Q: What does DFT-PBEsol give for interstitial B at the Σ5 (310)[001] symmetric tilt grain boundary in fluorite CoSi2 (1.12 solute atoms per nm²) (remark: not checked against measurements; a lower structure may exist)?
A: The most-stable-site segregation energy, bulk CoSi₂ same-site reference, negative when bound is -0.88 eV.